Calculated properties

Q: What does PET-MAD-S 1.6 (machine-learned potential) give for Y<sub>5</sub>PdTe<sub>4</sub> (space group I4/m)?
A: The volume is 29.2 Å³ per atom.

Q: What does hybrid DFT (HSE06) give for Ti<sub>2</sub>TaSi<sub>6</sub> (space group C222)?
A: The volume is 14.0 Å³ per atom.

Q: What does PBEsol+D3 give for a S dopant on a P site (S<sub>P</sub>) (site 2 of 4) in a sheet of SiP<sub>2</sub> (silicon diphosphide) (substitution level 1/32)?
A: The computed widest gap near the Fermi level is 1.243 eV and the computed gap between filled and empty levels is 0.000 eV.

Q: What does DFT (r2SCAN) give for an Al dopant on a Ga site (Al<sub>Ga</sub>) (11-fold site) in CaPd<sub>4</sub>Ga<sub>6</sub> (space group P-6m2) (16.7% Al doping)?
A: The lattice constant a is 7.342 Å, the lattice constant c is 3.986 Å, the mean distance from the doped site to its 11 nearest neighbours is 2.796 Å and the change in volume per atom is -0.495 %.